Simulation summary

crystal & symmetry & functional & density [g/cm³] & energy above competing phases [meV/atom] & cohesive energy [eV/atom] \\
\hline
SrGaS3 & Pbca, No. 61 & r2SCAN+rVV10 & 3.65 & 19 & 4.29 \\